Relaxed structures from a DFT study of the reaction Si-H + HCl → Si-Cl + H2 of one molecule with one Si-H bond in silicon-rich hydrogenated amorphous silicon nitride (SiN:H) with 13% H (modelled as Si52N56H16)

They can include metastable forms, forms that only their symmetry keeps from distorting, and reference structures, such as a clean host or a free molecule. Many lattices were held, and may come from another functional. Learned potentials proposed many of the starting structures, and made any amorphous part.

A cell of the film with the gas or its products, at a minimum along the reaction's path (1 Cl, 17 H, 56 N and 52 Si atoms), relaxed in r2SCAN+rVV10:
126
Lattice="11.4863 -0.1544 0.0192 -0.1547 11.3908 0.1011 0.0189 0.1016 11.1727" pbc="T T T"
N 4.818 5.607 0.246
Si 7.441 6.926 0.192
Si 5.087 3.854 0.464
Si 2.157 3.243 0.581
H 7.728 5.584 0.726
N 8.984 10.483 0.796
Si 0.893 10.068 0.928
N 1.566 1.652 0.967
H 4.294 10.374 0.973
N -0.016 6.709 1.053
Si 4.782 7.17 1.088
Si 9.467 8.915 1.273
N 6.416 7.629 1.419
N 7.913 1.513 1.52
Si 10.476 5.238 1.741
N 11.124 9.039 1.711
Si 8.027 11.246 2.019
N 4.811 3.449 2.125
N 2.077 3.937 2.12
Si 4.921 10.801 2.246
Si 0.401 7.786 2.341
N 6.591 10.313 2.293
N 1.816 10.677 2.314
H 7.516 3.84 2.484
Si 1.831 0.966 2.617
H 8.278 5.407 2.6
N 8.7 8.441 2.729
Si 6.992 8.665 2.697
Si 4.866 1.752 2.763
N 2.044 8.029 2.771
Si 7.776 2.462 2.935
Si 0.564 4.191 2.925
Si 3.552 4.484 2.863
N 9.21 5.72 2.861
Si 3.43 6.9 2.88
H 8.8 11.233 3.273
Si 2.356 9.608 3.541
N 3.294 1.432 3.574
N 4.107 9.862 3.563
N 6.329 1.878 3.718
Si 9.382 7.191 3.746
N 11.104 7.214 3.803
N 0.539 1.053 3.88
N 9.186 2.361 3.927
Si 10.958 2.329 4.07
N 6.469 8.395 4.305
N 1.206 4.954 4.37
N 4.075 7.242 4.44
Si 4.855 8.779 4.669
H 8.978 2.875 4.791
H 6.714 5.837 4.785
Si 2.737 4.091 4.946
Si 0.466 6.408 4.918
N 1.46 9.929 5.102
Si 0.893 0.107 5.337
Si 3.243 1.827 5.309
Si 6.384 2.025 5.408
Si 7.049 7.15 5.4
N 8.744 7.363 5.355
H 6.743 3.43 5.742
N 1.682 7.288 5.7
N 11.014 2.845 5.753
H 7.45 1.124 5.895
Si 3.326 6.716 5.884
N 4.849 1.502 6.03
N 10.748 5.877 6.105
N 2.085 0.983 6.282
N 3.233 5.038 6.26
Si 1.176 8.73 6.413
N 4.756 9.13 6.356
N 10.989 -0.027 6.474
H 5.275 9.957 6.649
Si 11.295 4.349 6.689
Si 9.874 7.27 6.677
N 10.946 8.619 6.85
Si 10.83 1.637 6.953
H 3.117 10.834 7.035
N 6.468 7.134 7.064
Si 4.803 7.667 7.304
Si 1.954 5.129 7.446
H 7.892 0.026 7.626
H 3.339 10.496 7.651
Si 5.057 1.417 7.758
H 8.496 4.343 7.846
Si 10.815 10.077 7.843
H 10.441 4.22 7.87
Si 2.051 1.339 8.03
N 1.927 8.692 8.038
N 9.556 1.967 8.079
N 0.569 2.187 8.112
N 6.538 2.231 8.163
N 9.068 7.252 8.235
N 3.607 2.097 8.315
N 7.67 4.768 8.262
Si 7.516 6.494 8.319
Si 8 1.271 8.389
Si 2.374 7.089 8.616
N 2.198 4.248 8.896
N 5.013 4.556 8.93
N 4.131 7.252 8.9
Cl 5.234 11.009 8.879
Si 6.516 3.748 9.006
Si 1.292 9.926 9.124
N 9.641 9.965 9.208
Si 10.826 2.283 9.297
Si 3.656 3.522 9.253
N 1.919 0.199 9.393
Si 9.705 8.178 9.617
Si 5.092 6.118 9.758
N 6.701 6.791 9.802
N 1.321 6.46 9.918
N 8.162 1.003 10.08
N 11.045 3.792 10.068
Si 1.143 4.709 10.167
H 9.043 5.298 10.28
N 10.849 0.975 10.407
Si 9.338 11.264 10.439
Si 0.295 7.604 10.651
N 1.225 9.121 10.704
N 6.559 3.359 10.768
Si 0.971 0.678 10.872
N 3.706 3.218 10.937
Si 9.638 4.183 11.048
N 8.865 7.999 11.131
Si 7.959 2.376 11.162
H 4.209 8.169 11.24

A cell of the film after the reaction, with the volatile product taken out (1 Cl, 15 H, 56 N and 52 Si atoms), relaxed in r2SCAN+rVV10:
124
Lattice="11.4863 -0.1544 0.0192 -0.1547 11.3908 0.1011 0.0189 0.1016 11.1727" pbc="T T T"
H 4.193 8.071 0.086
N 4.819 5.609 0.249
Si 7.44 6.928 0.199
Si 5.083 3.856 0.468
Si 2.152 3.249 0.584
H 7.729 5.582 0.724
N 8.994 10.484 0.798
Si 0.894 10.066 0.924
N 1.568 1.654 0.976
N -0.016 6.7 1.049
H 4.301 10.39 0.957
Si 4.784 7.165 1.101
Si 9.469 8.914 1.277
N 6.419 7.622 1.436
N 7.923 1.511 1.515
Si 10.473 5.233 1.74
N 11.129 9.028 1.706
Si 8.032 11.245 2.017
N 4.811 3.444 2.129
N 2.078 3.939 2.124
Si 4.926 10.8 2.237
Si 0.404 7.774 2.338
N 6.595 10.313 2.286
N 1.819 10.672 2.307
H 7.54 3.84 2.477
Si 1.848 0.959 2.623
H 8.276 5.415 2.598
N 8.702 8.444 2.736
Si 6.993 8.668 2.707
Si 4.882 1.749 2.767
N 2.048 8.013 2.764
Si 7.796 2.462 2.929
Si 0.563 4.185 2.926
Si 3.551 4.467 2.881
N 9.209 5.723 2.86
Si 3.433 6.883 2.888
H 8.801 11.232 3.273
Si 2.356 9.594 3.526
N 4.106 9.851 3.541
N 3.312 1.419 3.58
N 6.351 1.884 3.714
Si 9.385 7.191 3.75
N 11.107 7.207 3.803
N 0.577 1.051 3.91
N 9.205 2.353 3.922
Si 10.977 2.316 4.074
N 6.465 8.415 4.319
N 1.199 4.944 4.376
N 4.082 7.234 4.442
Si 4.841 8.783 4.667
H 8.996 2.865 4.786
H 6.713 5.857 4.803
Si 0.466 6.403 4.922
Si 2.718 4.065 4.964
N 1.456 9.9 5.075
Si 3.253 1.791 5.321
Si 0.929 0.077 5.352
Si 6.409 2.049 5.401
Si 7.051 7.174 5.411
N 8.749 7.373 5.361
H 6.785 3.449 5.736
N 1.688 7.274 5.705
N 11.026 2.832 5.755
H 7.465 1.143 5.903
Si 3.334 6.702 5.886
N 4.869 1.548 6.013
N 10.744 5.871 6.105
N 2.18 0.855 6.33
N 3.229 5.025 6.265
N 4.669 9.153 6.345
Si 1.198 8.728 6.406
N 11.014 -0.043 6.473
H 5.108 10.022 6.638
Si 11.295 4.343 6.688
Si 9.881 7.27 6.683
Si 10.835 1.618 6.948
N 10.97 8.606 6.868
N 6.46 7.175 7.071
Si 4.786 7.696 7.307
Si 1.949 5.141 7.45
H 7.838 0.004 7.649
Si 5.036 1.449 7.733
H 8.486 4.362 7.843
H 10.433 4.204 7.863
Si 10.833 10.069 7.855
Si 2.07 1.327 8.04
N 1.976 8.735 8.018
N 9.555 1.937 8.073
N 0.58 2.171 8.1
N 6.527 2.222 8.178
N 9.066 7.254 8.237
N 3.599 2.14 8.298
N 7.652 4.779 8.253
Si 7.505 6.511 8.32
Si 7.989 1.259 8.391
Si 2.379 7.111 8.612
Cl 4.997 10.981 8.737
N 2.188 4.265 8.902
N 5.01 4.569 8.933
N 4.132 7.27 8.909
Si 6.508 3.752 9.009
Si 1.317 9.938 9.123
N 9.645 9.965 9.209
Si 10.834 2.276 9.285
Si 3.648 3.545 9.254
N 1.938 0.206 9.409
Si 9.701 8.18 9.621
Si 5.091 6.13 9.763
N 6.699 6.803 9.809
N 1.312 6.477 9.905
N 8.156 0.994 10.081
N 11.043 3.788 10.057
Si 1.133 4.723 10.169
H 9.04 5.293 10.274
N 10.854 0.976 10.405
Si 9.343 11.263 10.439
Si 0.291 7.614 10.652
N 1.234 9.123 10.7
N 6.556 3.36 10.77
Si 0.974 0.68 10.879
N 3.699 3.228 10.936
Si 9.636 4.177 11.04
N 8.862 8.001 11.136
Si 7.957 2.373 11.158

A cell of the film after the reaction, with the volatile product taken out (1 Cl, 15 H, 56 N and 52 Si atoms), relaxed in r2SCAN+rVV10:
124
Lattice="11.4863 -0.1544 0.0192 -0.1547 11.3908 0.1011 0.0189 0.1016 11.1727" pbc="T T T"
H 4.196 8.072 0.086
N 4.821 5.61 0.249
Si 7.441 6.927 0.199
Si 5.084 3.856 0.468
Si 2.153 3.249 0.583
H 7.73 5.582 0.723
N 8.995 10.485 0.798
Si 0.895 10.066 0.923
N 1.569 1.653 0.975
N -0.013 6.699 1.049
H 4.302 10.387 0.958
Si 4.786 7.165 1.1
Si 9.469 8.915 1.277
N 6.42 7.622 1.436
N 7.923 1.512 1.515
Si 10.473 5.234 1.74
N 11.13 9.027 1.704
Si 8.032 11.245 2.017
N 4.811 3.444 2.128
N 2.077 3.939 2.123
Si 4.926 10.8 2.237
Si 0.406 7.774 2.338
N 6.596 10.313 2.287
N 1.819 10.671 2.307
H 7.539 3.84 2.477
Si 1.847 0.959 2.622
H 8.275 5.419 2.599
N 8.704 8.446 2.737
Si 6.994 8.669 2.708
Si 4.881 1.749 2.766
N 2.05 8.013 2.764
Si 7.795 2.462 2.929
Si 0.562 4.185 2.926
Si 3.55 4.467 2.88
N 9.209 5.725 2.861
Si 3.435 6.881 2.887
H 8.801 11.233 3.273
Si 2.357 9.594 3.526
N 4.106 9.852 3.542
N 3.311 1.419 3.579
N 6.35 1.882 3.713
Si 9.387 7.193 3.751
N 11.109 7.208 3.803
N 0.576 1.051 3.908
N 9.204 2.353 3.923
Si 10.976 2.316 4.074
N 6.466 8.416 4.32
N 1.2 4.943 4.376
N 4.086 7.23 4.44
Si 4.841 8.782 4.666
H 8.994 2.861 4.789
H 6.715 5.858 4.806
Si 0.468 6.404 4.923
Si 2.718 4.064 4.962
N 1.456 9.901 5.075
Si 3.253 1.792 5.32
Si 0.928 0.077 5.351
Si 6.408 2.047 5.4
Si 7.052 7.176 5.411
N 8.751 7.375 5.362
H 6.784 3.447 5.735
N 1.691 7.274 5.705
N 11.026 2.833 5.755
H 7.463 1.14 5.901
Si 3.339 6.699 5.885
N 4.867 1.545 6.012
N 10.745 5.873 6.105
N 2.179 0.857 6.329
N 3.23 5.024 6.263
N 4.659 9.15 6.341
Si 1.2 8.728 6.405
N 11.015 -0.043 6.474
H 5.048 10.04 6.641
Si 11.295 4.344 6.688
Si 9.882 7.271 6.684
Si 10.836 1.619 6.948
N 10.972 8.607 6.868
N 6.462 7.18 7.072
Si 4.786 7.694 7.307
Si 1.95 5.141 7.449
H 7.842 0.005 7.648
Si 5.037 1.449 7.732
H 8.487 4.364 7.842
H 10.432 4.205 7.862
Si 10.834 10.069 7.856
Si 2.07 1.328 8.038
N 1.977 8.735 8.017
N 9.556 1.939 8.073
N 0.581 2.173 8.1
N 6.528 2.223 8.177
N 9.068 7.255 8.238
N 3.6 2.139 8.299
N 7.653 4.781 8.251
Si 7.507 6.513 8.32
Si 7.99 1.26 8.39
Si 2.38 7.111 8.611
Cl 5.005 10.98 8.732
N 2.19 4.265 8.902
N 5.011 4.57 8.932
N 4.132 7.271 8.909
Si 6.509 3.753 9.008
Si 1.318 9.938 9.122
N 9.646 9.965 9.21
Si 10.835 2.277 9.286
Si 3.649 3.545 9.254
N 1.938 0.206 9.407
Si 9.703 8.181 9.622
Si 5.092 6.13 9.762
N 6.7 6.803 9.809
N 1.313 6.477 9.905
N 8.157 0.995 10.08
N 11.043 3.789 10.058
Si 1.134 4.723 10.168
H 9.04 5.293 10.273
N 10.855 0.976 10.404
Si 9.344 11.263 10.439
Si 0.293 7.614 10.652
N 1.237 9.123 10.7
N 6.557 3.361 10.769
Si 0.976 0.68 10.878
N 3.7 3.228 10.935
Si 9.636 4.178 11.04
N 8.863 8.001 11.136
Si 7.957 2.374 11.158

A cell of the film with the gas or its products, at a minimum along the reaction's path (1 Cl, 17 H, 56 N and 52 Si atoms), relaxed in r2SCAN+rVV10:
126
Lattice="11.2671 -0.0066 -0.0688 -0.0067 11.2445 -0.048 -0.0685 -0.0476 11.0235" pbc="T T T"
H 11.075 4.308 0.108
Si 9.148 6.82 0.148
H 5.389 8.735 0.251
Si 2.135 0.093 0.612
H 9.593 1.244 0.628
N 2.831 1.644 0.612
N 4.847 5.927 0.571
Si 2.333 7.439 0.608
Si 3.493 4.801 0.731
N 7.732 6.015 0.719
H 0.686 0.158 0.8
Si 0.191 8.476 0.787
Si 8.175 1.177 0.936
H 10.215 10.824 1.161
N 7.521 2.717 1.349
N 2.244 5.843 1.357
N 5.103 0.781 1.494
N 10.077 7.604 1.452
N 3.573 8.199 1.717
N 4.102 3.622 1.907
Si 4.759 6.996 1.94
Si 3.828 1.902 2.009
H 0.089 3.883 2.097
N 2.442 10.557 2.059
N 10.438 10.809 2.16
N 7.76 0.198 2.274
Si 0.736 10.044 2.315
Si 7.292 6.001 2.385
N 6.313 7.432 2.399
Si 6.11 0.291 2.759
Si 3.628 9.542 2.844
N 6.556 4.567 3.038
Si 7.324 2.99 3.08
Si 2.464 5.952 3.075
Si 9.018 10.709 3.079
Si 9.444 7.717 3.183
N 5.419 9.994 3.152
Si 4.86 4.473 3.277
N 4.176 6.038 3.27
N 8.639 6.2 3.339
N 8.357 9.103 3.336
Si 0.435 3.887 3.53
Si 6.625 8.722 3.472
H 0.719 9.308 3.57
N 3.342 1.531 3.716
N 6.151 1.782 3.737
N 2.025 4.456 3.767
H 1.163 0.003 3.948
N 1.664 7.117 4.027
N 8.805 3.19 4.077
N 0.255 2.324 4.212
N 10.817 5.059 4.334
Si 1.688 1.289 4.393
Si 9.106 4.926 4.427
N 9.384 0.362 4.557
Si 4.772 2.051 4.75
N 10.387 7.734 4.657
N 4.511 3.76 4.808
Si 2.355 8.548 4.814
Si 9.945 1.964 4.891
Si 0.294 6.513 4.925
H 5.687 7.285 5.013
N 6.343 8.065 5.003
Si 2.884 4.266 5.268
H 8.516 5.239 5.747
N 1.076 9.456 5.744
Si 9.012 10.569 5.845
Si 10.601 8.885 5.951
N 7.237 10.499 6.032
N 1.809 1.104 6.097
N 3.354 7.823 6.115
H 7.655 1.759 6.229
N 5.1 1.381 6.349
Si 6.416 9.007 6.418
N 0.895 6.495 6.532
H 10.407 4.527 6.569
Si 2.658 6.274 6.581
Si 2.133 2.708 6.743
Si 1.666 10.759 6.735
Si 6.717 0.772 6.809
N 10.23 1.979 6.758
H 8.029 7.426 6.957
Si 4.163 8.907 7.21
N 3.205 10.349 7.432
Si 10.199 0.317 7.528
Si 4.205 2.309 7.537
N 7.411 8.071 7.452
Si 10.674 3.489 7.55
N 10.332 8.23 7.639
H 7.338 3.427 7.879
N 1.153 3.514 7.939
N 0.478 10.867 8
H 5.035 3.41 8.076
Si 0.38 7.138 8.055
N 2.934 5.916 8.277
H 5.841 5.945 8.568
N 1.562 8.231 8.646
N 9.154 10.766 8.748
N 4.278 8.267 8.831
N 3.353 1.504 8.857
N 9.673 3.91 8.94
Si 7.851 0.652 9.021
Si 8.168 3.008 9.049
Si 1.847 4.746 8.967
Si 3.451 11.057 8.978
Si 7.147 7.788 9.091
Si 9.639 9.085 9.111
N 0.428 5.791 9.248
N 6.525 6.186 9.285
Si 2.909 7.377 9.311
Si 0.976 9.723 9.263
N 4.948 10.744 9.735
Si 5.419 9.072 9.856
Si 10.356 5.089 10.046
N 8.622 7.962 9.954
Cl 0.062 1.706 10.085
N 2.262 10.482 10.095
N 10.951 9.263 10.237
Si 3.489 2.436 10.285
N 2.831 4.033 10.276
N 5.229 2.34 10.454
N 7.236 0.435 10.646
H 11.195 2.826 10.687
Si 6.28 5.481 10.813
Si 5.558 0.687 10.866
Si 6.656 3.27 10.886

A cell of the film with the gas or its products, at a minimum along the reaction's path (1 Cl, 17 H, 56 N and 52 Si atoms), relaxed in r2SCAN+rVV10:
126
Lattice="11.2671 -0.0066 -0.0688 -0.0067 11.2445 -0.048 -0.0685 -0.0476 11.0235" pbc="T T T"
Si 9.178 6.725 0.119
H 5.431 8.694 0.224
Si 2.073 0.152 0.526
H 0.622 0.404 0.539
H 9.637 1.225 0.508
N 2.869 1.651 0.554
N 4.873 5.918 0.554
Si 2.351 7.409 0.583
Si 3.53 4.784 0.702
N 7.73 6.008 0.696
Si 0.199 8.419 0.758
Si 8.221 1.153 0.878
H 10.258 10.81 1.103
N 7.557 2.684 1.313
N 2.28 5.818 1.343
N 10.094 7.527 1.419
N 5.122 0.763 1.453
H 9.344 4.162 1.503
N 3.582 8.199 1.681
H 9.809 4.668 1.782
N 4.127 3.606 1.885
Si 4.774 6.993 1.915
Si 3.848 1.887 1.966
N 2.363 10.565 1.968
H 0.296 3.87 2.137
N 10.467 10.801 2.104
N 7.794 0.182 2.223
Si 0.717 9.975 2.308
Si 7.297 5.99 2.366
N 6.327 7.426 2.369
Si 6.139 0.277 2.711
Si 3.61 9.569 2.772
N 6.579 4.538 3.001
Si 9.045 10.688 3.03
Si 7.352 2.963 3.051
Si 2.501 5.932 3.064
N 5.43 9.989 3.103
N 4.211 6.026 3.249
Si 9.45 7.688 3.16
Si 4.886 4.453 3.254
N 8.379 9.086 3.293
N 8.617 6.199 3.358
Si 6.636 8.717 3.436
Si 0.51 3.868 3.558
H 0.708 9.292 3.584
N 3.368 1.503 3.676
N 6.182 1.757 3.698
N 2.083 4.459 3.811
H 1.181 11.215 3.892
N 1.694 7.116 3.989
N 8.824 3.161 4.065
N 0.29 2.302 4.218
N 10.84 5.06 4.277
Si 1.718 1.256 4.372
Si 9.132 4.904 4.408
N 9.415 0.324 4.514
N 10.418 7.721 4.616
Si 4.804 2.021 4.713
N 4.555 3.731 4.79
Si 2.379 8.541 4.788
Si 9.969 1.928 4.858
Si 0.325 6.5 4.881
H 5.705 7.268 4.966
N 6.351 8.056 4.966
Si 2.946 4.253 5.29
N 1.098 9.437 5.726
H 8.585 5.199 5.751
Si 9.036 10.53 5.801
Si 10.626 8.859 5.919
N 7.265 10.46 5.995
N 1.859 1.075 6.074
N 3.379 7.809 6.085
H 7.686 1.716 6.191
N 5.131 1.341 6.309
H 10.574 4.423 6.414
Si 6.44 8.974 6.391
N 0.923 6.468 6.492
Si 2.688 6.258 6.562
N 10.255 1.913 6.715
Si 2.171 2.672 6.736
Si 1.695 10.739 6.719
Si 6.746 0.732 6.77
H 8.05 7.383 6.911
Si 4.191 8.882 7.191
N 7.437 8.026 7.415
N 3.231 10.318 7.415
Si 10.219 0.265 7.493
Si 4.248 2.271 7.505
Si 10.716 3.429 7.458
N 10.365 8.201 7.602
H 7.256 3.328 7.841
N 1.174 3.412 7.964
H 5.073 3.377 8.034
Si 0.408 7.103 8.02
N 0.505 10.862 7.988
N 2.936 5.889 8.254
H 5.851 5.896 8.538
N 1.581 8.202 8.625
N 9.62 3.914 8.733
N 9.184 10.721 8.726
N 3.404 1.474 8.831
N 4.305 8.228 8.807
Si 7.875 0.603 8.981
Si 8.166 2.965 8.968
Si 1.867 4.693 8.955
Si 3.482 11.026 8.96
Si 7.183 7.729 9.055
Si 9.671 9.03 9.079
N 0.432 5.739 9.198
Si 0.997 9.7 9.24
N 6.541 6.136 9.251
Si 2.929 7.346 9.288
N 4.98 10.701 9.709
Si 5.456 9.029 9.829
Si 10.363 4.955 9.921
N 8.68 7.859 9.897
N 2.28 10.466 10.064
Si 3.555 2.429 10.241
N 2.944 4.036 10.22
N 10.973 9.222 10.215
N 5.286 2.308 10.412
N 7.267 0.399 10.607
Si 5.59 0.654 10.83
Si 6.699 3.247 10.85
Si 6.293 5.456 10.789
Cl 0.032 3.386 11.006

A cell of the film after the reaction, with the volatile product taken out (1 Cl, 15 H, 56 N and 52 Si atoms), relaxed in r2SCAN+rVV10:
124
Lattice="11.2671 -0.0066 -0.0688 -0.0067 11.2445 -0.048 -0.0685 -0.0476 11.0235" pbc="T T T"
Cl 0.062 3.481 0.08
Si 9.193 6.726 0.12
H 5.428 8.691 0.216
Si 2.08 0.151 0.521
H 0.629 0.404 0.538
H 9.645 1.21 0.497
N 2.875 1.65 0.549
N 4.885 5.912 0.552
Si 2.363 7.412 0.573
Si 3.536 4.783 0.696
N 7.76 5.975 0.698
Si 0.211 8.425 0.753
Si 8.231 1.152 0.877
H 10.266 10.807 1.106
N 7.577 2.688 1.31
N 2.284 5.821 1.328
N 10.108 7.536 1.414
N 5.127 0.759 1.451
N 3.594 8.194 1.677
N 4.133 3.603 1.877
Si 4.781 6.984 1.916
Si 3.853 1.884 1.96
N 2.374 10.562 1.962
N 10.476 10.797 2.108
N 7.802 0.181 2.222
H 0 3.993 2.207
Si 0.729 9.976 2.306
Si 7.315 5.974 2.361
N 6.34 7.409 2.368
Si 6.146 0.275 2.709
Si 3.619 9.564 2.766
Si 7.362 2.963 3.042
N 6.582 4.536 3.007
Si 2.487 5.926 3.05
Si 9.051 10.682 3.028
N 5.441 9.982 3.097
Si 4.886 4.45 3.248
N 4.201 6.018 3.244
Si 9.466 7.681 3.15
N 8.66 6.169 3.324
N 8.386 9.077 3.283
Si 6.646 8.708 3.429
Si 0.44 3.891 3.574
H 0.727 9.283 3.577
N 3.369 1.499 3.668
N 6.185 1.757 3.693
N 2.044 4.441 3.763
H 1.183 11.22 3.881
N 1.688 7.102 3.995
N 8.833 3.163 4.057
N 0.284 2.3 4.197
Si 1.716 1.263 4.36
Si 9.119 4.901 4.425
N 10.827 5.053 4.387
N 9.416 0.321 4.514
N 10.416 7.726 4.618
Si 4.802 2.02 4.704
N 4.533 3.729 4.777
Si 2.377 8.536 4.782
Si 9.971 1.924 4.854
Si 0.319 6.506 4.907
H 5.721 7.26 4.964
N 6.368 8.048 4.962
Si 2.913 4.245 5.255
H 8.505 5.196 5.74
N 1.099 9.437 5.723
Si 9.036 10.532 5.803
Si 10.627 8.863 5.923
N 7.265 10.461 5.994
N 1.853 1.076 6.064
N 3.382 7.807 6.077
H 7.688 1.716 6.19
N 5.132 1.347 6.303
Si 6.445 8.972 6.386
H 10.545 4.449 6.466
N 0.928 6.483 6.507
Si 2.686 6.255 6.551
N 10.258 1.92 6.713
Si 2.164 2.672 6.728
Si 1.696 10.74 6.711
Si 6.745 0.734 6.768
H 8.057 7.387 6.914
Si 4.194 8.882 7.179
N 7.439 8.027 7.416
N 3.233 10.319 7.407
Si 10.222 0.27 7.491
Si 4.246 2.279 7.494
Si 10.713 3.43 7.476
N 10.367 8.204 7.607
H 7.276 3.336 7.84
N 1.175 3.409 7.967
H 5.071 3.385 8.025
Si 0.411 7.106 8.032
N 0.508 10.864 7.983
N 2.943 5.886 8.244
H 5.853 5.904 8.549
N 1.587 8.203 8.629
N 9.188 10.724 8.724
N 3.409 1.477 8.822
N 9.636 3.893 8.772
N 4.312 8.228 8.796
Si 7.875 0.604 8.98
Si 8.169 2.961 8.976
Si 1.872 4.693 8.951
Si 3.487 11.029 8.951
Si 7.189 7.732 9.057
Si 9.674 9.035 9.082
N 0.438 5.737 9.207
Si 1.002 9.704 9.236
N 6.551 6.139 9.255
Si 2.938 7.344 9.279
N 4.984 10.702 9.703
Si 5.458 9.029 9.823
Si 10.368 4.962 9.941
N 8.683 7.866 9.904
N 2.286 10.471 10.056
Si 3.56 2.427 10.236
N 2.942 4.032 10.217
N 10.979 9.229 10.213
N 5.291 2.306 10.409
N 7.271 0.397 10.608
Si 5.594 0.652 10.828
Si 6.708 3.241 10.849
Si 6.307 5.448 10.79

A cell of the film with the gas or its products, at a minimum along the reaction's path (1 Cl, 17 H, 56 N and 52 Si atoms), relaxed in r2SCAN+rVV10:
126
Lattice="10.9977 -0.0205 -0.093 -0.0211 11.4647 -0.0557 -0.0921 -0.0551 11.6884" pbc="T T T"
N 9.811 7.18 -0.109
N 7.184 10.753 -0.057
Si 2.019 4.702 0.117
N 1.14 1.139 0.241
Si 5.13 3.741 0.319
N 2.955 8.416 0.251
Si 8.813 11.127 0.346
Si 5.816 11.371 0.804
N 8.801 1.347 0.907
Si 7.397 5.643 0.889
Si 8.774 8.182 0.946
Si 4.532 8.554 0.943
Si 7.743 2.752 0.966
N 8.619 4.282 1.05
H 4.412 2.702 1.094
Si 1.508 8.296 1.214
N 0.923 9.946 1.188
N 5.729 5.127 1.286
N 3.008 4.781 1.639
N 9.254 9.795 1.558
N 4.857 10.142 1.605
Si 1.052 1.547 1.923
N 7.967 6.957 1.971
N 0.727 3.294 2.079
Si 10.111 4.106 2.121
Si 4.413 5.755 2.196
N 4.289 7.497 2.326
Si 10.733 10.246 2.322
N 10.828 0.502 2.514
Si 9.372 1.322 2.548
N 6.848 2.596 2.508
N 10.237 5.663 2.845
N 1.562 7.733 2.838
Si 6.589 0.916 2.852
Si 2.156 3.913 2.92
Si 4.229 10.9 3.058
N 9.458 2.921 3.171
N 8.193 0.454 3.387
Si 8.643 6.226 3.403
Si 2.672 1.111 3.563
Si 3.13 8.077 3.561
H 10.945 9.591 3.619
Si 0.648 6.442 3.675
Si 7.874 3.27 3.763
N 7.509 4.939 3.889
N 4.558 5.404 3.868
N 3.017 2.78 4.023
N 1.748 5.169 3.961
N 3.5 9.661 4.008
N 5.483 0.308 4.068
H 6.669 8.256 4.475
Si 5.988 5.094 4.767
Si 3.135 5.649 4.818
N 8.933 7.134 4.869
N 2.245 0.319 5.111
Si 8.418 0.748 5.05
N 2.938 7.292 5.097
N 7.875 2.395 5.264
H 9.829 0.602 5.426
N 5.488 3.584 5.483
Si 3.043 10.322 5.549
Si 3.777 3.189 5.595
Si 10.502 6.555 5.572
Si 7.384 7.556 5.571
H 9.481 9.56 5.715
N 7.411 10.99 5.68
Si 5.817 0.051 5.779
H 10.912 10.626 5.945
H 10.183 5.152 5.972
N 6.407 6.216 6.036
H 0.64 2.145 6.172
N 3.208 4.716 6.19
Si 6.697 2.837 6.425
N 4.516 10.599 6.43
Si 1.781 1.269 6.505
Si 2.188 7.658 6.602
N 2.044 9.358 6.601
Si 8.405 9.999 6.596
N 6.068 1.361 6.92
N 3.226 2.152 6.893
N 0.546 7.149 6.968
N 7.587 8.536 6.961
Si 0.623 10.212 7.226
Si 3.883 5.308 7.649
Si 6.2 5.537 7.644
N 7.034 3.991 7.675
N 1.407 0.197 7.833
N 3.217 6.918 7.787
N 8.851 10.986 7.95
H 8.222 0.291 8.129
H 7.929 3.953 8.16
Si 4.551 10.473 8.205
N 10.661 9.276 8.305
Si 5.571 1.106 8.547
Si 6.882 8.311 8.481
Si 3.652 2.443 8.586
Si -0.009 7.601 8.571
N 5.214 8.892 8.648
H 9.759 6.788 8.714
N 3.47 4.122 8.862
N 6.785 6.639 8.919
Si 3.965 7.741 9.103
Si 2.478 11.39 9.109
Si 9.379 10.029 9.268
H 7.981 1.908 9.396
H 6.724 1.211 9.495
Cl 9.18 2.443 9.457
N 7.933 9.043 9.639
N 2.718 1.567 9.752
H 0.442 2.76 9.901
N 0.987 7.485 9.997
N 4.47 6.348 10.113
Si 2.289 8.653 10.328
N 1.748 10.326 10.255
Si 3.71 4.832 10.421
H 6.785 3.102 10.499
Si 6.113 6.581 10.615
H 9.186 6.986 10.716
Si 1.538 2.354 10.809
N 9.922 10.757 10.764
Si 7.19 9.04 11.223
N 6.474 2.885 11.441
Si 0.626 10.89 11.438
Si 0.405 6.743 11.51
N 5.727 8.157 11.456
H 4.88 0.563 11.572
